First-principles data

Formula & Space group & Case & Theory & Remark & Result \\
\hline
AlAgSeS & P3m1 & - & PBEsol & doubtful & mean electronic relative permittivity 9.044; long-wavelength refractive index (mean over directions) 3.007 \\
Cd$_{3}$PbSe$_{3}$Te & Pmm2 & ε$_{biax}$ = +3% in the (010) plane, all other strains zero & r2SCAN & - & lowest optical phonon at the zone centre (negative if imaginary) 29.36 cm⁻¹; mean electronic relative permittivity 6.809; long-wavelength refractive index (mean over directions) 2.609 \\
Ta2W2Mo & I4mm & +3% uniaxial strain along [100], other dimensions held & r2SCAN & - & lowest optical phonon at the zone centre (negative if imaginary) 89.34 cm⁻¹ \\
Al$_{2}$Ga$_{2}$P$_{3}$Sb & P3m1 & - & PBEsol & without LO-TO splitting & highest zone-center phonon frequency 426 cm⁻¹ \\
W$_{3}$TaCN$_{3}$ & Pmm2 & - & LDA & - & volume 10 Å³ per atom \\
B$_{2}$AsBi & P$\bar{4}$m2 & - & PET-OMAD-S (machine-learned potential) & - & bulk modulus 101 GPa \\
Sc$_{3}$Ag$_{2}$LiO$_{6}$ & C2/m & - & PBEsol & - & elastic Debye temperature 387.4 K \\
ZnSrSb & P6$_{3}$/mmc & - & BEEF-vdW & - & formation energy -0.5 eV per atom \\
NiPtPd8Bi2 & C2/m & at 1.5 GPa & PET-MAD-S 1.6 (machine-learned potential) & - & volume 16 Å³ per atom \\
Sr2Ga3Al & P-6m2 & - & HSE06 & - & formation energy -0.5 eV per atom \\
PdZr$_{2}$Sb$_{3}$ & P$\bar{4}$m2 & - & HISS & - & lowest optical phonon at the zone centre (negative if imaginary) 55.16 cm⁻¹ \\
Pt$_{2}$B & P6$_{3}$/mmc & ε$_{biax}$ = +2.25% in the (0001) plane, all other strains zero & HSE06 & - & density of states within about 0.2 eV of the Fermi level 0.457 states/eV per atom; energy relative to the unstrained cell 17.85 meV/atom; mean in-plane stress, positive in tension 9.632 GPa \\